Relaxed structures from a DFT study of Pb on N's site in free-standing monolayer h-BN

They can include metastable forms and reference structures, such as a clean host or a free molecule. Learned potentials proposed many of the starting structures, and made any amorphous part.

A slab (B81N80Pb, charge +2, net moment 1 μB), relaxed in r2SCAN+rVV10:
162
Lattice="22.4948 0 0 -11.2474 19.4811 0 0 0 16" pbc="T T F"
B 7.511 0.002 6.72
B 10.003 0.002 6.718
B 12.497 0.003 6.741
N 7.501 1.445 6.739
N 9.999 1.446 6.718
N 12.496 1.446 6.725
B 8.756 2.169 6.734
B 11.247 2.169 6.718
B 13.738 2.171 6.731
N 11.245 3.611 6.718
N 13.742 3.612 6.715
B 9.998 4.335 6.739
B 12.491 4.336 6.713
B 14.982 4.339 6.723
N 12.493 5.776 6.717
N 14.99 5.777 6.713
B 11.244 6.499 6.74
B 13.738 6.501 6.713
B 16.232 6.504 6.726
N 13.742 7.941 6.719
N 16.241 7.941 6.72
B 12.493 8.661 6.742
B 14.989 8.663 6.718
B 17.487 8.665 6.737
N -5.001 10.103 6.732
N 14.994 10.104 6.725
B -3.75 10.824 6.748
B 13.744 10.822 6.746
B 16.243 10.823 6.725
N -6.249 12.266 6.726
N -3.748 12.265 6.737
B -4.997 12.984 6.724
B 14.998 12.981 6.742
N -7.497 14.43 6.747
N -4.997 14.429 6.718
N -2.496 14.429 6.735
B -6.242 15.142 6.726
B -3.743 15.148 6.718
B -1.245 15.151 6.748
N -6.245 16.593 6.724
N -3.746 16.595 6.71
N -1.246 16.595 6.733
B -4.987 17.312 6.713
B -2.492 17.316 6.715
B 0.004 17.317 6.746
N -4.994 18.76 6.721
N -2.496 18.761 6.712
N 0.003 18.761 6.731
B 14.99 0.005 6.794
N 5.004 1.442 6.791
N 14.993 1.447 6.763
B 6.267 2.17 6.779
B 16.225 2.175 6.783
N 6.248 3.608 6.819
N 8.747 3.61 6.752
N 16.238 3.614 6.754
B 7.506 4.335 6.795
B 17.469 4.346 6.783
N 7.497 5.773 6.82
N 9.995 5.775 6.755
N 17.488 5.779 6.757
B 8.75 6.498 6.794
B 18.727 6.509 6.788
N -3.753 7.94 6.77
N 8.747 7.939 6.814
N 11.244 7.94 6.756
B -2.505 8.664 6.801
B 9.997 8.66 6.793
N -2.499 10.099 6.782
N 0.002 10.096 6.85
N 9.997 10.104 6.816
N 12.495 10.104 6.759
B -1.249 10.823 6.804
B 11.246 10.821 6.798
N -1.247 12.263 6.783
N 1.253 12.263 6.84
N 11.247 12.269 6.826
N 13.745 12.268 6.76
B -2.496 12.986 6.75
B 0.003 12.987 6.801
B 12.498 12.98 6.802
N 0.004 14.429 6.781
N 2.505 14.431 6.838
N 12.498 14.433 6.827
B 13.753 15.137 6.787
B 1.253 15.152 6.799
N -8.743 16.594 6.798
N 1.255 16.596 6.779
N 3.756 16.599 6.845
B -7.482 17.299 6.758
B 2.501 17.318 6.799
N -7.488 18.755 6.773
N 2.503 18.763 6.775
B -8.704 19.458 6.844
B -6.224 19.478 6.754
B 17.481 0.006 6.891
N 2.506 1.426 6.896
N 17.487 1.449 6.85
B 3.787 2.172 6.866
B 18.698 2.187 6.904
N 3.746 3.6 6.941
N 18.732 3.617 6.864
B 5.015 4.336 6.888
B 19.954 4.361 6.908
N -2.508 5.779 6.856
N 4.998 5.768 6.911
B -1.261 6.506 6.897
B 3.757 6.495 6.948
B 6.256 6.498 6.869
N -1.251 7.932 6.86
N 1.249 7.928 6.932
N 3.748 7.929 6.93
N 6.249 7.936 6.878
B 0 8.661 6.881
B 2.504 8.66 6.921
B 5.003 8.659 6.902
B 7.501 8.66 6.852
N 2.501 10.096 6.895
N 5 10.099 6.898
N 7.499 10.102 6.867
B 1.253 10.823 6.863
B 3.753 10.823 6.893
B 6.252 10.823 6.888
B 8.749 10.822 6.853
N 3.753 12.265 6.882
N 6.253 12.268 6.898
N 8.75 12.269 6.881
B 2.503 12.987 6.854
B 5.002 12.987 6.892
B 7.501 12.986 6.903
B 9.999 12.982 6.873
N 5.005 14.434 6.893
N 7.506 14.437 6.93
N 10.002 14.436 6.915
B 8.752 15.147 6.949
B 11.251 15.138 6.893
B 3.752 15.152 6.86
B 6.251 15.15 6.919
N 6.257 16.602 6.928
N 11.254 16.604 6.947
B 4.997 17.318 6.876
B 12.511 17.283 6.874
N -9.979 18.766 6.902
N 5.003 18.765 6.853
B 19.968 0.004 7.049
N 19.974 1.45 7.043
N -1.265 3.623 7.048
B 2.52 4.333 7.026
N -0.004 5.763 6.98
N 2.494 5.757 7.005
B 1.253 6.5 6.976
N 8.76 16.61 7.004
B 7.495 17.312 6.973
B 10.006 17.3 7.027
N 7.506 18.77 6.975
B 1.348 2.173 7.056
N 1.225 3.571 7.122
B -0.015 4.352 7.053
N 10.018 18.802 7.12
B 11.289 19.395 7.056
B 21.098 2.25 7.231
Pb -0.029 1.478 9.29

A slab (B81N80Pb, net moment 1 μB), relaxed in r2SCAN+rVV10:
162
Lattice="22.4948 0 0 -11.2474 19.4811 0 0 0 16" pbc="T T F"
Pb -0.017 1.435 6.599
B 1.436 2.272 8.252
B 21.134 2.155 8.542
B 11.185 19.39 8.543
N 2.548 1.471 8.731
N 1.298 3.635 8.731
B 2.502 0.03 8.816
N -1.24 3.579 8.787
B 0.027 4.316 8.817
N -10.017 18.783 8.787
N 19.966 1.428 8.926
N 9.97 18.742 8.925
B 3.773 2.177 9.016
B -2.489 4.311 8.993
B 2.522 4.343 9.016
N 0.009 5.751 9.022
B -10.008 17.335 8.993
N -7.511 18.777 9.02
B 8.721 19.465 8.998
B 4.994 0.009 9.133
B 18.729 2.159 9.1
N 3.771 3.62 9.08
N 18.75 3.599 9.086
N -2.49 5.754 9.074
B -3.74 6.482 9.149
B -1.24 6.478 9.083
B 1.255 6.484 9.135
N -8.758 16.612 9.074
N 11.242 16.603 9.086
B -7.507 17.333 9.082
B 9.985 17.306 9.099
N 5.008 1.45 9.167
N 17.489 1.439 9.237
B 5.01 4.335 9.229
B 17.501 4.324 9.188
N 2.51 5.776 9.169
N 17.502 5.766 9.193
N -3.744 7.927 9.177
N -1.245 7.922 9.161
N 1.251 7.927 9.224
N 16.251 7.934 9.246
B -2.494 8.649 9.183
B 0.002 8.649 9.216
B -4.994 8.653 9.211
N -4.997 10.098 9.214
N -2.498 10.094 9.217
B -6.247 10.824 9.229
B -3.748 10.82 9.218
N -6.25 12.269 9.214
N -3.751 12.265 9.231
N 13.747 12.271 9.249
B -7.5 12.994 9.213
B -5.001 12.99 9.218
N -7.504 14.44 9.178
N -5.004 14.435 9.216
N 12.495 14.439 9.195
B -8.754 15.165 9.15
B -6.254 15.161 9.183
B 11.246 15.159 9.189
N -6.258 16.606 9.16
N 8.741 16.591 9.236
B -5.005 17.323 9.214
N -5.006 18.765 9.221
N 7.488 18.753 9.189
B 7.494 0.003 9.297
N 7.501 1.445 9.321
B 6.254 2.169 9.267
B 16.243 2.163 9.293
N 6.257 3.612 9.293
N 16.251 3.605 9.273
B 15.001 4.328 9.319
N 5.007 5.777 9.294
N 15.002 5.771 9.308
B 3.756 6.496 9.268
B 13.752 6.494 9.343
B 16.252 6.491 9.251
N 3.752 7.937 9.323
N 13.752 7.938 9.331
B 2.499 8.652 9.299
B 15.001 8.659 9.282
N -0.001 10.094 9.27
N 2.498 10.096 9.342
N 12.501 10.105 9.331
N 14.999 10.103 9.264
B -1.25 10.817 9.258
B 1.248 10.817 9.324
B 11.251 10.827 9.343
B 13.75 10.827 9.283
N -1.252 12.262 9.291
N 11.25 12.271 9.309
B -2.502 12.986 9.269
B -0.003 12.984 9.337
B 9.999 12.992 9.32
B 12.498 12.994 9.253
N -2.504 14.43 9.29
N 9.998 14.436 9.273
B 8.745 15.15 9.292
B -3.754 15.154 9.256
B -1.254 15.151 9.336
N -3.756 16.598 9.267
N 6.244 16.592 9.337
B -2.505 17.318 9.322
B 7.49 17.31 9.256
N -2.504 18.76 9.34
N 4.994 18.757 9.337
B 6.239 19.477 9.256
B 9.994 0 9.377
B 12.494 -0.001 9.399
B 14.992 -0.002 9.365
N 9.998 1.443 9.388
N 12.497 1.442 9.398
N 14.995 1.441 9.354
B 8.75 2.166 9.366
B 11.248 2.165 9.398
B 13.746 2.164 9.376
N 8.753 3.609 9.379
N 11.251 3.609 9.401
N 13.751 3.607 9.368
B 7.504 4.332 9.352
B 10.002 4.331 9.396
B 12.501 4.33 9.386
N 7.504 5.776 9.371
N 10.003 5.775 9.401
N 12.503 5.774 9.381
B 6.254 6.497 9.352
B 8.753 6.497 9.394
B 11.253 6.496 9.393
N 6.253 7.94 9.379
N 8.753 7.94 9.4
N 11.253 7.94 9.387
B 5.001 8.659 9.367
B 7.502 8.661 9.396
B 10.003 8.662 9.392
B 12.502 8.661 9.353
N 5 10.101 9.388
N 7.501 10.104 9.4
N 10.002 10.105 9.381
B 3.747 10.819 9.378
B 6.249 10.823 9.397
B 8.751 10.826 9.385
N 1.246 12.261 9.356
N 3.746 12.263 9.395
N 6.248 12.266 9.397
N 8.75 12.269 9.367
B 2.496 12.983 9.386
B 4.996 12.985 9.398
B 7.498 12.987 9.375
N -0.005 14.427 9.361
N 2.495 14.427 9.398
N 4.995 14.428 9.394
N 7.496 14.43 9.353
B 1.245 15.149 9.388
B 3.745 15.149 9.397
B 6.245 15.149 9.364
N -1.255 16.594 9.355
N 1.245 16.593 9.398
N 3.745 16.592 9.391
B -0.005 17.315 9.385
B 2.495 17.314 9.397
B 4.993 17.313 9.356
N -0.004 18.759 9.395
N 2.496 18.758 9.395

A slab (B81N80Pb, charge +1), relaxed in r2SCAN+rVV10:
162
Lattice="22.4948 0 0 -11.2474 19.4811 0 0 0 16" pbc="T T F"
Pb -0.101 1.385 6.643
B 1.47 2.291 8.152
N 2.569 1.491 8.594
N 1.326 3.643 8.594
B 2.505 0.061 8.715
N -1.195 3.496 8.749
B 0.056 4.303 8.716
N -10.066 18.863 8.749
B 22.378 0.006 8.882
B 21.192 2.06 8.882
B 3.802 2.197 8.889
B 20.017 4.277 8.882
B 2.554 4.359 8.89
N -2.475 5.719 8.875
N 0.018 5.733 8.869
B -3.734 6.466 8.932
B -1.234 6.465 8.895
N -3.738 7.91 8.933
N -1.241 7.906 8.946
B -2.493 8.64 8.946
N -7.516 14.453 8.932
B -8.765 15.179 8.932
B -6.261 15.167 8.944
N -8.781 16.642 8.874
N -6.27 16.617 8.943
B -7.515 17.344 8.893
B 12.463 17.361 8.882
N -7.523 18.794 8.867
B 4.999 0.019 8.977
N 5.018 1.458 9.035
N 3.79 3.631 8.96
N 18.764 3.581 9.025
N 2.522 5.781 9.037
N 17.509 5.753 8.993
B 1.266 6.484 8.979
B 16.254 6.487 9.03
N 1.254 7.921 9.045
N 16.254 7.928 8.994
B -4.991 8.646 8.957
B 0.004 8.644 9.012
B 15.003 8.657 9.025
N -4.997 10.092 8.952
N -2.498 10.085 8.971
N 14.999 10.103 8.997
B -6.248 10.823 8.964
B -3.749 10.816 8.964
B -1.251 10.812 9.025
B 13.749 10.828 9.026
N -6.255 12.272 8.952
N -3.755 12.262 8.978
N 13.744 12.277 8.996
B -7.505 13 8.957
B -5.005 12.991 8.963
B -2.506 12.984 9.028
B 12.495 12.997 9.032
N -5.012 14.439 8.97
N 12.488 14.451 8.995
B -3.759 15.155 9.024
N 11.234 16.624 9.027
B -5.009 17.327 9.01
N -5.01 18.771 9.043
B 7.496 0.006 9.134
B 6.269 2.177 9.144
B 5.032 4.348 9.122
B 17.502 4.318 9.06
N 15.007 5.768 9.103
B 3.77 6.505 9.146
B 13.755 6.495 9.128
N 13.755 7.938 9.087
B 2.504 8.653 9.136
B 12.505 8.663 9.12
N -0.002 10.086 9.054
N 12.503 10.108 9.089
B 1.246 10.814 9.129
B 11.253 10.829 9.131
N -1.256 12.257 9.058
N 11.249 12.277 9.107
B -0.008 12.98 9.128
N -2.51 14.429 9.057
B -1.26 15.149 9.127
B 11.241 15.162 9.063
N -3.763 16.601 9.052
B -2.509 17.318 9.128
B 9.993 0.001 9.228
N 7.506 1.448 9.185
N 19.977 1.413 9.163
B 8.757 2.17 9.237
B 16.235 2.162 9.242
B 18.721 2.154 9.167
N 6.268 3.617 9.186
N 13.755 3.607 9.223
N 16.256 3.601 9.159
B 7.517 4.339 9.242
B 12.504 4.332 9.227
B 15.001 4.328 9.163
N 5.017 5.784 9.186
N 12.508 5.775 9.191
B 6.267 6.505 9.243
B 11.259 6.499 9.211
N 3.757 7.94 9.186
N 11.258 7.943 9.184
B 5.008 8.663 9.238
B 10.008 8.665 9.213
N 2.497 10.093 9.17
N 10.006 10.109 9.194
B 3.747 10.818 9.229
B 8.755 10.827 9.23
N 1.243 12.257 9.164
N 8.752 12.272 9.228
B 2.491 12.979 9.229
B 9.999 12.992 9.167
N -0.01 14.424 9.163
N 9.997 14.442 9.163
B 1.238 15.145 9.231
B 8.74 15.144 9.246
N -1.261 16.593 9.163
B -0.011 17.313 9.228
B 9.977 17.3 9.169
N -2.507 18.762 9.168
N 9.962 18.759 9.163
B 8.696 19.451 9.239
B 12.488 -0.002 9.287
N 10 1.444 9.252
N 12.497 1.442 9.281
N 14.993 1.44 9.288
N 17.488 1.435 9.27
B 11.25 2.167 9.267
B 13.743 2.165 9.267
N 8.76 3.613 9.26
N 11.256 3.61 9.259
B 10.01 4.335 9.261
N 7.513 5.781 9.26
N 10.01 5.778 9.252
B 8.763 6.502 9.259
N 6.259 7.945 9.261
N 8.76 7.944 9.253
B 7.51 8.665 9.262
N 5.001 10.103 9.254
N 7.505 10.107 9.262
B 6.252 10.823 9.269
N 3.744 12.26 9.255
N 6.248 12.266 9.283
B 4.993 12.98 9.289
B 7.497 12.984 9.27
N 2.49 14.423 9.262
N 4.991 14.424 9.318
N 7.494 14.429 9.291
B 3.737 15.143 9.31
B 6.238 15.14 9.328
N 1.239 16.59 9.262
N 3.738 16.588 9.335
N 8.738 16.592 9.273
B 2.486 17.31 9.309
B 7.478 17.297 9.333
N 7.474 18.745 9.335
N -0.008 18.757 9.254
N 2.49 18.755 9.316
B 3.734 19.478 9.325
B 6.222 19.473 9.331
N 6.237 16.586 9.356
B 4.982 17.307 9.357
N 4.985 18.754 9.355

A slab (B81N80Pb, charge +1, net moment 2 μB), relaxed in r2SCAN+rVV10:
162
Lattice="22.4948 0 0 -11.2474 19.4811 0 0 0 16" pbc="T T F"
Pb -0.001 1.44 6.665
B 1.357 2.227 8.687
B 21.139 2.226 8.688
B 11.247 19.355 8.69
N 2.507 1.442 8.925
N 19.988 1.441 8.928
N -1.252 3.615 8.925
N 1.253 3.616 8.924
N -9.992 18.753 8.928
N 9.992 18.753 8.93
B 0 4.349 8.972
B -8.731 19.471 8.974
B 8.731 19.471 8.977
B 3.771 2.173 9.083
B 18.725 2.172 9.087
N 3.752 3.609 9.117
N 18.744 3.609 9.121
B 2.517 4.344 9.083
B 19.978 4.344 9.086
N 0 5.768 9.109
N 11.248 16.592 9.127
B 9.994 17.293 9.092
B 12.501 17.293 9.09
N -7.501 18.761 9.11
N 7.502 18.761 9.116
B 5.006 0 9.168
B 17.489 0 9.174
N 5 1.444 9.166
N 17.496 1.444 9.172
B 6.257 2.168 9.224
B 16.239 2.168 9.229
N 6.249 3.609 9.236
N 16.246 3.609 9.24
B 5.009 4.335 9.203
B 17.486 4.335 9.206
N -2.501 5.772 9.169
N 2.501 5.772 9.167
N 5 5.772 9.237
N 17.495 5.772 9.24
B -1.253 6.5 9.17
B 1.254 6.5 9.169
B 3.756 6.499 9.226
B 18.739 6.499 9.228
N -1.25 7.933 9.23
N 1.25 7.933 9.23
B 0 8.66 9.246
N 9.998 14.429 9.248
N 12.497 14.429 9.246
B 8.747 15.143 9.237
B 11.248 15.14 9.213
B 13.748 15.143 9.233
N -8.748 16.594 9.173
N -6.251 16.597 9.231
N 6.252 16.597 9.237
N 8.749 16.594 9.177
B -7.495 17.31 9.172
B -4.997 17.316 9.245
B 7.495 17.31 9.177
N -5.002 18.761 9.227
N 5.002 18.761 9.233
B 7.501 0.001 9.256
B 9.999 0.001 9.289
B 12.497 0.001 9.291
B 14.994 0.001 9.261
N 7.498 1.444 9.257
N 9.998 1.444 9.29
N 12.498 1.444 9.292
N 14.997 1.444 9.262
B 8.751 2.167 9.281
B 11.248 2.166 9.298
B 13.744 2.167 9.284
N 8.748 3.608 9.29
N 11.248 3.608 9.307
N 13.747 3.608 9.292
B 7.503 4.332 9.275
B 9.999 4.331 9.309
B 12.496 4.331 9.309
B 14.992 4.332 9.277
N 7.499 5.773 9.29
N 9.998 5.772 9.323
N 12.497 5.772 9.322
N 14.996 5.773 9.291
B 6.254 6.496 9.275
B 8.751 6.495 9.313
B 11.248 6.495 9.33
B 13.745 6.495 9.313
B 16.242 6.496 9.277
N -3.75 7.936 9.262
N 3.75 7.936 9.261
N 6.25 7.937 9.291
N 8.749 7.937 9.319
N 11.248 7.937 9.335
N 13.747 7.937 9.319
N 16.246 7.937 9.292
B -5.002 8.66 9.286
B -2.502 8.66 9.261
B 2.502 8.66 9.261
B 5.002 8.66 9.285
B 7.501 8.659 9.308
B 9.999 8.658 9.327
B 12.497 8.658 9.326
B 14.995 8.659 9.308
N -4.999 10.101 9.296
N -2.499 10.099 9.285
N 0 10.099 9.278
N 2.5 10.099 9.285
N 5 10.101 9.297
N 7.499 10.101 9.308
N 9.998 10.101 9.318
N 12.497 10.101 9.317
N 14.996 10.101 9.307
B -6.25 10.822 9.302
B -3.75 10.823 9.295
B -1.25 10.823 9.288
B 1.251 10.823 9.289
B 3.751 10.823 9.296
B 6.25 10.822 9.303
B 8.749 10.821 9.309
B 11.248 10.82 9.311
B 13.746 10.821 9.308
N -6.249 12.266 9.298
N -3.75 12.265 9.3
N -1.25 12.265 9.299
N 1.25 12.265 9.3
N 3.75 12.265 9.302
N 6.25 12.266 9.301
N 8.749 12.265 9.297
N 11.248 12.265 9.293
N 13.747 12.265 9.295
B -7.498 12.984 9.288
B -4.999 12.986 9.296
B -2.5 12.987 9.3
B 0 12.987 9.302
B 2.5 12.987 9.302
B 5 12.986 9.299
B 7.499 12.984 9.291
B 9.998 12.982 9.282
B 12.497 12.982 9.281
N -7.499 14.43 9.266
N -5 14.431 9.286
N -2.5 14.431 9.298
N 0 14.43 9.303
N 2.501 14.431 9.301
N 5.001 14.431 9.291
N 7.5 14.43 9.27
B -6.248 15.149 9.263
B 6.249 15.149 9.268
B -3.749 15.151 9.287
B -1.25 15.152 9.3
B 1.25 15.152 9.302
B 3.749 15.151 9.292
N -3.751 16.596 9.275
N -1.25 16.596 9.296
N 1.251 16.596 9.298
N 3.752 16.596 9.281
B -2.499 17.317 9.284
B 0 17.317 9.297
B 2.499 17.317 9.288
B 4.998 17.316 9.251
N -2.501 18.761 9.279
N 0 18.761 9.294
N 2.501 18.761 9.283

A slab (B81N80Pb, charge +2, net moment 1 μB), relaxed in HSE06:
162
Lattice="22.4557 0 0 -11.2278 19.4472 0 0 0 16" pbc="T T F"
B 7.497 0 6.7
B 9.985 0.001 6.689
B 12.475 0.002 6.708
N 7.487 1.441 6.719
N 9.98 1.442 6.691
N 12.474 1.442 6.694
N 14.967 1.444 6.734
B 8.739 2.164 6.71
B 11.227 2.164 6.689
B 13.714 2.166 6.701
N 8.731 3.603 6.727
N 11.225 3.604 6.69
N 13.718 3.604 6.687
N 16.21 3.606 6.729
B 9.98 4.326 6.711
B 12.469 4.327 6.685
B 14.956 4.33 6.696
N 9.977 5.764 6.725
N 12.471 5.765 6.688
N 14.964 5.766 6.686
N 17.458 5.767 6.73
B 11.224 6.486 6.71
B 13.714 6.488 6.684
B 16.204 6.492 6.697
N -3.747 7.925 6.738
N 11.224 7.925 6.725
N 13.718 7.926 6.69
N 16.213 7.926 6.691
B 12.47 8.645 6.712
B 14.963 8.647 6.688
B 17.457 8.649 6.706
N -4.992 10.084 6.7
N -2.495 10.08 6.745
N 12.472 10.086 6.729
N 14.967 10.086 6.695
B -3.744 10.804 6.713
B 13.72 10.802 6.716
B 16.215 10.803 6.694
N -6.238 12.244 6.696
N -3.741 12.242 6.703
N -1.245 12.241 6.743
N 13.721 12.245 6.732
B -4.988 12.96 6.694
B -2.492 12.962 6.713
B 14.971 12.958 6.715
N -7.485 14.404 6.724
N -4.989 14.403 6.69
N -2.492 14.403 6.7
N 0.004 14.403 6.74
B -6.232 15.115 6.703
B -3.737 15.121 6.688
B -1.243 15.123 6.711
N -6.235 16.563 6.707
N -3.74 16.565 6.684
N -1.244 16.565 6.698
N 1.253 16.566 6.74
B -7.47 17.268 6.746
B -4.98 17.281 6.694
B -2.488 17.285 6.687
B 0.004 17.286 6.71
N -4.986 18.726 6.706
N -2.492 18.727 6.687
N 0.003 18.728 6.698
N 2.498 18.729 6.74
B -6.215 19.443 6.744
B 14.964 0.003 6.762
N 4.994 1.438 6.781
N 17.457 1.446 6.826
B 6.254 2.165 6.763
B 16.197 2.17 6.756
N 6.236 3.601 6.797
N 18.7 3.609 6.84
B 7.492 4.326 6.769
B 17.439 4.337 6.758
N -2.504 5.768 6.827
N 7.483 5.762 6.79
B 6.244 6.485 6.835
B 8.734 6.485 6.763
B 18.695 6.496 6.758
N -1.249 7.917 6.823
N 6.237 7.92 6.841
N 8.731 7.924 6.78
B -2.501 8.647 6.766
B 0 8.645 6.841
B 7.487 8.644 6.816
B 9.979 8.644 6.76
N 0.001 10.077 6.808
N 7.486 10.084 6.829
N 9.979 10.085 6.782
B -1.247 10.803 6.764
B 1.25 10.803 6.819
B 3.746 10.803 6.849
B 6.24 10.803 6.847
B 8.733 10.802 6.818
B 11.226 10.801 6.767
N 1.251 12.241 6.796
N 3.746 12.243 6.838
N 8.735 12.246 6.845
N 11.227 12.246 6.795
B 0.003 12.963 6.759
B 2.498 12.963 6.81
B 4.993 12.963 6.85
B 9.981 12.958 6.84
B 12.475 12.957 6.775
N 2.5 14.405 6.795
N 12.476 14.407 6.803
B 1.251 15.124 6.758
B 3.745 15.124 6.818
B 13.728 15.109 6.767
N -8.729 16.564 6.783
N 3.749 16.569 6.806
B 2.496 17.287 6.761
B 4.989 17.286 6.84
N -7.476 18.722 6.767
N 4.995 18.732 6.82
B -8.691 19.423 6.841
B 17.451 0.005 6.862
N 2.499 1.423 6.896
B 3.778 2.166 6.856
B 18.667 2.182 6.882
N 3.738 3.593 6.92
B 5.004 4.327 6.863
B 19.92 4.352 6.882
N -0.004 5.751 6.947
N 4.988 5.757 6.879
B -1.259 6.493 6.864
B 1.251 6.488 6.939
B 3.749 6.482 6.912
N 1.247 7.913 6.891
N 3.741 7.914 6.89
B 2.499 8.643 6.879
B 4.994 8.642 6.862
N 2.497 10.077 6.852
N 4.991 10.08 6.856
N 6.241 12.246 6.857
B 7.488 12.962 6.865
N 4.997 14.408 6.852
N 7.493 14.411 6.894
N 9.984 14.409 6.885
B 6.24 15.123 6.881
B 8.737 15.12 6.917
B 11.231 15.111 6.869
N 6.247 16.572 6.892
N 11.233 16.574 6.925
B 7.483 17.281 6.941
B 12.489 17.253 6.858
N -9.963 18.732 6.894
N 7.493 18.736 6.948
B 19.934 0.003 7.027
N 19.942 1.447 7.029
B 1.342 2.169 7.038
N -1.263 3.616 7.026
B -0.015 4.344 7.024
B 2.513 4.323 6.997
N 2.489 5.745 6.969
N 8.745 16.58 6.974
B 9.988 17.27 7.003
B 11.269 19.362 7.04
N 1.222 3.563 7.096
N 10.001 18.769 7.102
B 21.064 2.246 7.21
Pb -0.068 1.452 9.316

A slab (B81N80Pb, charge +1, net moment 2 μB), relaxed in HSE06:
162
Lattice="22.4557 0 0 -11.2278 19.4472 0 0 0 16" pbc="T T F"
Pb 0 1.442 6.623
B 1.357 2.224 8.652
B 21.099 2.224 8.653
B 11.228 19.322 8.651
N 2.505 1.44 8.893
N 19.951 1.44 8.893
N -1.252 3.61 8.895
N 1.252 3.61 8.894
B 0 4.341 8.945
N -9.975 18.719 8.892
N 9.975 18.719 8.891
B -8.716 19.438 8.943
B 8.716 19.438 8.942
B 3.764 2.168 9.069
B 18.692 2.169 9.069
N 3.745 3.603 9.111
N 18.711 3.603 9.113
B 2.513 4.336 9.069
B 19.943 4.336 9.07
N 0 5.758 9.091
N 11.228 16.563 9.106
B 9.976 17.264 9.064
B 12.48 17.264 9.065
N -7.489 18.729 9.089
N 7.489 18.729 9.085
B 4.997 0 9.159
B 17.459 0 9.156
N 4.991 1.442 9.162
N 17.465 1.442 9.16
B 6.245 2.164 9.239
B 16.211 2.164 9.238
B 4.999 4.327 9.216
B 17.457 4.327 9.217
N -2.496 5.762 9.164
N 2.497 5.762 9.161
B -1.251 6.488 9.16
B 1.251 6.488 9.159
B 3.749 6.487 9.237
B 18.707 6.487 9.24
N -1.247 7.919 9.228
N 1.248 7.919 9.226
B 0 8.644 9.244
B 8.732 15.118 9.23
B 11.228 15.115 9.21
B 13.724 15.118 9.234
N -8.733 16.565 9.158
N -6.241 16.568 9.226
N 6.241 16.568 9.219
N 8.734 16.565 9.154
B -7.482 17.281 9.157
B -4.989 17.286 9.244
B 4.989 17.286 9.238
B 7.482 17.281 9.152
N -4.993 18.729 9.228
N 4.993 18.729 9.223
B 7.487 0.001 9.271
B 9.981 0.001 9.319
B 12.475 0.001 9.317
B 14.968 0.001 9.267
N 7.484 1.442 9.281
N 9.98 1.441 9.332
N 12.476 1.441 9.33
N 14.972 1.442 9.279
B 8.735 2.163 9.319
B 11.228 2.162 9.342
B 13.721 2.163 9.318
N 6.238 3.602 9.26
N 8.732 3.602 9.334
N 13.723 3.602 9.334
N 16.218 3.602 9.261
B 7.489 4.324 9.313
B 14.967 4.324 9.314
N 4.991 5.762 9.259
N 7.485 5.762 9.332
N 14.971 5.762 9.334
N 17.465 5.762 9.262
B 6.242 6.485 9.311
B 16.214 6.485 9.314
N -3.743 7.921 9.282
N 3.743 7.921 9.278
N 6.238 7.922 9.332
N 16.218 7.922 9.336
B -4.993 8.644 9.319
B -2.497 8.644 9.271
B 2.497 8.644 9.268
B 4.993 8.644 9.315
N -4.99 10.083 9.331
N -2.495 10.081 9.298
N 0 10.081 9.28
N 2.495 10.081 9.294
N 4.991 10.083 9.325
B -6.239 10.803 9.341
B -3.744 10.804 9.317
B -1.248 10.804 9.295
B 1.248 10.804 9.293
B 3.744 10.804 9.312
B 6.239 10.803 9.336
N -6.238 12.244 9.329
N -3.743 12.244 9.318
N -1.248 12.243 9.307
N 1.248 12.243 9.305
N 3.744 12.244 9.313
N 6.239 12.244 9.322
N 8.733 12.244 9.327
N 11.228 12.244 9.328
N 13.722 12.244 9.331
B -7.485 12.962 9.315
B -4.991 12.964 9.316
B -2.495 12.964 9.312
B 0 12.965 9.307
B 2.496 12.964 9.307
B 4.991 12.964 9.31
B 7.486 12.962 9.309
B 9.98 12.96 9.306
B 12.475 12.96 9.308
N -7.487 14.405 9.277
N -4.992 14.406 9.296
N -2.496 14.406 9.308
N 0 14.405 9.309
N 2.496 14.406 9.303
N 4.992 14.406 9.289
N 7.487 14.405 9.271
N 9.981 14.405 9.252
N 12.475 14.405 9.254
B -6.238 15.123 9.268
B -3.743 15.125 9.295
B -1.248 15.126 9.309
B 1.248 15.126 9.306
B 3.743 15.125 9.289
B 6.238 15.123 9.261
N -3.745 16.568 9.281
N -1.248 16.567 9.308
N 1.249 16.567 9.306
N 3.745 16.568 9.275
B -2.495 17.287 9.297
B 0 17.287 9.312
B 2.495 17.287 9.292
N -2.497 18.728 9.299
N 0 18.728 9.319
N 2.497 18.728 9.295
N 11.228 3.602 9.357
B 9.982 4.323 9.356
B 12.474 4.323 9.356
N 9.98 5.762 9.367
N 12.475 5.762 9.367
B 8.735 6.484 9.358
B 11.228 6.483 9.373
B 13.721 6.483 9.36
N 8.733 7.923 9.366
N 11.228 7.923 9.377
N 13.723 7.923 9.368
B 7.487 8.643 9.353
B 9.981 8.643 9.372
B 12.475 8.643 9.373
B 14.969 8.643 9.357
N 7.486 10.083 9.352
N 9.981 10.084 9.365
N 12.475 10.084 9.366
N 14.97 10.083 9.356
B 8.733 10.802 9.351
B 11.228 10.802 9.356
B 13.722 10.802 9.354
